Simulation summary

orthorhombic ZnSiN2 (Pna21), +1% biaxial strain in the (001) plane / HISS / computed smallest direct gap 6.013 eV
B2Cl3I3 (P-6) / DFT (LDA) (remark: doubtful: it relaxed to a cell whose proportions differ from the given one's by over 8%) / average volume per atom 30.9 Å3/atom
SnGeS3 (R-3) / r2SCAN+rVV10 (remark: doubtful: it relaxed to a cell whose proportions differ from the given one's by over 8%) / lowest q = 0 optical phonon frequency ν_opt (minus sign if imaginary) 73.45 cm-1
rhombohedral SnCd3SeTe3 (R3m, no. 160), using the SnGe3SeTe3 cell parameters / DFT-PBEsol / density of electronic states g(E) within roughly 0.2 eV on either side of the Fermi level 0.158 states/eV per atom
rhombohedral TlCu2InCl6 (R-3, no. 148) / DFT-PBEsol / lowest q = 0 optical phonon frequency ν_opt (minus sign if imaginary) 33.24 cm-1
orthorhombic TiRuRhAl (Imm2, no. 44) / DFT-HSE06 / computed band gap 0.48 eV
tetragonal BeCd3O4 (I-42m, no. 121) / r2SCAN+D3(BJ) (remark: doubtful) / one-third of the trace of the high-frequency dielectric tensor 5.139 / n∞ (orientational average) 2.267
tetragonal ScRhGaAl4 (P4/mmm, no. 123) / DFT-r2SCAN / average volume per atom 16.8 Å3/atom